Calculated properties

When a Ni$_{2}$CoTa(1 1 2) slab (space group #139) is calculated with r2SCAN meta-GGA, the workfunction is 4.96 eV.